{"compound": "cubic Cs2NaCuF6", "space_group": "Fm-3m", "method": "r²SCAN", "zz component of the Cs electric-field-gradient tensor in its principal axis system [×10²¹ V/m²]": 0.00, "zz component of the Na electric-field-gradient tensor in its principal axis system [×10²¹ V/m²]": 0.00, "zz component of the Cu electric-field-gradient tensor in its principal axis system [×10²¹ V/m²]": -0.008, "electric field gradient asymmetry η at the copper nucleus": 0.00, "size of the Cu NMR quadrupolar coupling CQ [MHz]": 0.043, "highest ν_NQR(Cu) [MHz]": 0.021}
{"compound": "orthorhombic TiPtCu", "space_group": "Cmcm", "method": "r²SCAN", "zz component of the Ti electric-field-gradient tensor in its principal axis system [×10²¹ V/m²]": 3.14, "electric field gradient asymmetry η at the titanium nucleus": 0.10, "size of the Ti NMR quadrupolar coupling CQ [MHz]": 18.8, "highest ν_NQR(Ti) [MHz]": 4.02, "zz component of the Cu electric-field-gradient tensor in its principal axis system [×10²¹ V/m²]": -1.08, "electric field gradient asymmetry η at the copper nucleus": 0.53}
{"compound": "monoclinic Y6NiSe3S2", "space_group": "C2/m", "method": "r²SCAN", "zz component of the Ni electric-field-gradient tensor in its principal axis system [×10²¹ V/m²]": -1.94, "electric field gradient asymmetry η at the nickel nucleus": 0.85, "size of the Ni NMR quadrupolar coupling CQ [MHz]": 7.61, "highest ν_NQR(Ni) [MHz]": 4.24, "zz component of the S electric-field-gradient tensor in its principal axis system [×10²¹ V/m²]": 0.12, "electric field gradient asymmetry η at the sulfur nucleus": 0.96}
{"compound": "tetragonal CoNi9Zn2", "space_group": "P4/mmm", "method": "r²SCAN", "zz component of the Co electric-field-gradient tensor in its principal axis system [×10²¹ V/m²]": 3.18, "electric field gradient asymmetry η at the cobalt nucleus": 0.00, "size of the Co NMR quadrupolar coupling CQ [MHz]": 32.3, "highest ν_NQR(Co) [MHz]": 6.93, "zz component of the Zn electric-field-gradient tensor in its principal axis system [×10²¹ V/m²]": 0.20, "electric field gradient asymmetry η at the zinc nucleus": 0.00}
{"compound": "Ti4Mn5Al", "space_group": "P4/mmm", "method": "r²SCAN", "zz component of the Al electric-field-gradient tensor in its principal axis system [×10²¹ V/m²]": -0.80, "electric field gradient asymmetry η at the aluminum nucleus": 0.00, "size of the Al NMR quadrupolar coupling CQ [MHz]": 2.84, "highest ν_NQR(Al) [MHz]": 0.852}
{"compound": "monoclinic LiBa2TcN4", "space_group": "P21/m", "method": "r²SCAN", "zz component of the Li electric-field-gradient tensor in its principal axis system [×10²¹ V/m²]": 0.39, "electric field gradient asymmetry η at the lithium nucleus": 0.16, "size of the Li NMR quadrupolar coupling CQ [MHz]": 0.375, "highest ν_NQR(Li) [MHz]": 0.188, "zz component of the Tc electric-field-gradient tensor in its principal axis system [×10²¹ V/m²]": 1.46, "electric field gradient asymmetry η at the technetium nucleus": 0.70}
{"compound": "ScTiIrO6", "space_group": "P-31c", "method": "r²SCAN", "zz component of the Sc electric-field-gradient tensor in its principal axis system [×10²¹ V/m²]": -1.00, "electric field gradient asymmetry η at the scandium nucleus": 0.00, "size of the Sc NMR quadrupolar coupling CQ [MHz]": 5.31, "highest ν_NQR(Sc) [MHz]": 1.14, "zz component of the Ti electric-field-gradient tensor in its principal axis system [×10²¹ V/m²]": 0.87, "electric field gradient asymmetry η at the titanium nucleus": 0.00}
{"compound": "Cs3Ca2NpSe6", "space_group": "C2/m", "method": "r²SCAN+rVV10", "zz component of the Ca electric-field-gradient tensor in its principal axis system [×10²¹ V/m²]": 0.73, "electric field gradient asymmetry η at the calcium nucleus": 0.27, "size of the Ca NMR quadrupolar coupling CQ [MHz]": 0.721, "highest ν_NQR(Ca) [MHz]": 0.153}
{"compound": "tetragonal Sc5Co4Zn", "space_group": "P4/mmm", "method": "r²SCAN", "zz component of the Zn electric-field-gradient tensor in its principal axis system [×10²¹ V/m²]": -2.47, "electric field gradient asymmetry η at the zinc nucleus": 0.00, "size of the Zn NMR quadrupolar coupling CQ [MHz]": 7.30, "highest ν_NQR(Zn) [MHz]": 2.19}
{"compound": "BaRhPt", "space_group": "Imma", "method": "r²SCAN", "zz component of the Ba electric-field-gradient tensor in its principal axis system [×10²¹ V/m²]": -0.76, "electric field gradient asymmetry η at the barium nucleus": 0.75, "size of the Ba NMR quadrupolar coupling CQ [MHz]": 4.31, "highest ν_NQR(Ba) [MHz]": 2.35, "zz component of the Rh electric-field-gradient tensor in its principal axis system [×10²¹ V/m²]": -6.50, "electric field gradient asymmetry η at the rhodium nucleus": 0.19}
{"compound": "monoclinic Ag2P2O5F2", "space_group": "C2/c", "method": "r²SCAN+rVV10", "zz component of the Ag electric-field-gradient tensor in its principal axis system [×10²¹ V/m²]": 6.87, "electric field gradient asymmetry η at the silver nucleus": 0.47, "zz component of the P electric-field-gradient tensor in its principal axis system [×10²¹ V/m²]": -8.07, "electric field gradient asymmetry η at the phosphorus nucleus": 0.50, "zz component of the F electric-field-gradient tensor in its principal axis system [×10²¹ V/m²]": 17.2, "electric field gradient asymmetry η at the fluorine nucleus": 0.09}
{"compound": "triclinic C14H18Cl2N2Pd", "space_group": "P-1", "method": "r²SCAN+rVV10", "zz component of the N electric-field-gradient tensor in its principal axis system [×10²¹ V/m²]": -3.86, "electric field gradient asymmetry η at the nitrogen nucleus": 0.14, "size of the N NMR quadrupolar coupling CQ [MHz]": 1.91, "highest ν_NQR(N) [MHz]": 1.49, "zz component of the Cl electric-field-gradient tensor in its principal axis system [×10²¹ V/m²]": 18.4, "electric field gradient asymmetry η at the chlorine nucleus": 0.16}
{"compound": "tetragonal strontium chromite", "space_group": "P4/mmm", "method": "r²SCAN+U", "zz component of the Sr electric-field-gradient tensor in its principal axis system [×10²¹ V/m²]": -2.26, "electric field gradient asymmetry η at the strontium nucleus": 0.00, "size of the Sr NMR quadrupolar coupling CQ [MHz]": 16.6, "highest ν_NQR(Sr) [MHz]": 2.77, "zz component of the Cr electric-field-gradient tensor in its principal axis system [×10²¹ V/m²]": -6.48, "electric field gradient asymmetry η at the chromium nucleus": 0.01}
{"compound": "monoclinic sodium metathioantimonite", "method": "r²SCAN", "zz component of the Na electric-field-gradient tensor in its principal axis system [×10²¹ V/m²]": 0.23, "electric field gradient asymmetry η at the sodium nucleus": 0.81, "size of the Na NMR quadrupolar coupling CQ [MHz]": 0.584, "highest ν_NQR(Na) [MHz]": 0.322, "zz component of the Sb electric-field-gradient tensor in its principal axis system [×10²¹ V/m²]": -24.5, "electric field gradient asymmetry η at the antimony nucleus": 0.80}
{"compound": "AgBiMgCl6", "space_group": "P-31c", "method": "r²SCAN+rVV10", "zz component of the Mg electric-field-gradient tensor in its principal axis system [×10²¹ V/m²]": 0.013, "electric field gradient asymmetry η at the magnesium nucleus": 0.00, "size of the Mg NMR quadrupolar coupling CQ [MHz]": 0.064, "highest ν_NQR(Mg) [MHz]": 0.019, "zz component of the Cl electric-field-gradient tensor in its principal axis system [×10²¹ V/m²]": -9.53, "electric field gradient asymmetry η at the chlorine nucleus": 0.67}
{"compound": "monoclinic barium hexahydroxocuprate(II) (Ba2Cu(OH)6)", "space_group": "P21/c", "method": "r²SCAN+U", "zz component of the Ba electric-field-gradient tensor in its principal axis system [×10²¹ V/m²]": -5.44, "electric field gradient asymmetry η at the barium nucleus": 0.90, "size of the Ba NMR quadrupolar coupling CQ [MHz]": 31.0, "highest ν_NQR(Ba) [MHz]": 17.5, "zz component of the Cu electric-field-gradient tensor in its principal axis system [×10²¹ V/m²]": -10.4, "electric field gradient asymmetry η at the copper nucleus": 0.05}
{"compound": "monoclinic Ca3Cu2In4", "space_group": "C2/m", "method": "r²SCAN", "zz component of the Cu electric-field-gradient tensor in its principal axis system [×10²¹ V/m²]": 5.60, "electric field gradient asymmetry η at the copper nucleus": 0.09, "size of the Cu NMR quadrupolar coupling CQ [MHz]": 29.8, "highest ν_NQR(Cu) [MHz]": 14.9}
{"compound": "orthorhombic BaNi2Al", "space_group": "Pmmn", "method": "r²SCAN", "zz component of the Ba electric-field-gradient tensor in its principal axis system [×10²¹ V/m²]": -15.8, "electric field gradient asymmetry η at the barium nucleus": 0.30, "size of the Ba NMR quadrupolar coupling CQ [MHz]": 90.2, "highest ν_NQR(Ba) [MHz]": 45.8, "zz component of the Ni electric-field-gradient tensor in its principal axis system [×10²¹ V/m²]": 4.49, "electric field gradient asymmetry η at the nickel nucleus": 0.51}
{"compound": "trigonal YPtCrO6", "space_group": "P-31c", "method": "r²SCAN", "zz component of the O electric-field-gradient tensor in its principal axis system [×10²¹ V/m²]": 9.09, "electric field gradient asymmetry η at the oxygen nucleus": 0.74, "size of the O NMR quadrupolar coupling CQ [MHz]": 5.63, "highest ν_NQR(O) [MHz]": 1.56}
{"compound": "cubic SmGG (Sm3Ga5O12)", "space_group": "Ia-3d", "method": "r²SCAN", "zz component of the O electric-field-gradient tensor in its principal axis system [×10²¹ V/m²]": 6.51, "electric field gradient asymmetry η at the oxygen nucleus": 0.61, "size of the O NMR quadrupolar coupling CQ [MHz]": 4.03, "highest ν_NQR(O) [MHz]": 1.14}
{"compound": "tetragonal CsAuI2Br", "space_group": "I4/mmm", "method": "r²SCAN+rVV10", "zz component of the Cs electric-field-gradient tensor in its principal axis system [×10²¹ V/m²]": -0.56, "electric field gradient asymmetry η at the cesium nucleus": 0.00, "size of the Cs NMR quadrupolar coupling CQ [MHz]": 0.046, "highest ν_NQR(Cs) [MHz]": 0.010, "zz component of the I electric-field-gradient tensor in its principal axis system [×10²¹ V/m²]": 83.2, "electric field gradient asymmetry η at the iodine nucleus": 0.05}
{"compound": "hexagonal Sc3RhPdGa3Ge", "space_group": "P-6", "method": "r²SCAN", "zz component of the Pd electric-field-gradient tensor in its principal axis system [×10²¹ V/m²]": 13.6, "electric field gradient asymmetry η at the palladium nucleus": 0.00, "size of the Pd NMR quadrupolar coupling CQ [MHz]": 216, "highest ν_NQR(Pd) [MHz]": 64.9, "zz component of the Ga electric-field-gradient tensor in its principal axis system [×10²¹ V/m²]": 6.77, "electric field gradient asymmetry η at the gallium nucleus": 0.03}
{"compound": "Zr2PSe2", "space_group": "R-3m", "method": "r²SCAN+rVV10", "zz component of the Zr electric-field-gradient tensor in its principal axis system [×10²¹ V/m²]": -1.61, "electric field gradient asymmetry η at the zirconium nucleus": 0.00, "size of the Zr NMR quadrupolar coupling CQ [MHz]": 6.87, "highest ν_NQR(Zr) [MHz]": 2.06, "zz component of the P electric-field-gradient tensor in its principal axis system [×10²¹ V/m²]": -1.06, "electric field gradient asymmetry η at the phosphorus nucleus": 0.00}
{"compound": "KUSe2Cl", "space_group": "P21/m", "method": "r²SCAN+rVV10", "zz component of the K electric-field-gradient tensor in its principal axis system [×10²¹ V/m²]": -0.75, "electric field gradient asymmetry η at the potassium nucleus": 0.48, "size of the K NMR quadrupolar coupling CQ [MHz]": 1.10, "highest ν_NQR(K) [MHz]": 0.571, "zz component of the Cl electric-field-gradient tensor in its principal axis system [×10²¹ V/m²]": 3.74, "electric field gradient asymmetry η at the chlorine nucleus": 0.16}